Simulation summary

At the LAK on r2SCAN geometries level, an O atom (bonded to 3 Ga; 3.32 Å from the defect) at an O vacancy (charge 0; the missing O was bonded to 1 In, 1 Ga and 2 Zn; nearest metals In at 1.7 Å, Zn at 1.9 Å, Zn at 2.1 Å, Ga at 2.6 Å and In at 3.3 Å) in InGaZnO4 in the amorphous phase (remark: such values missed their lab check; a learned potential made the glass) shows a quadrupole coupling C_Q of ¹⁷O of 4.61 MHz.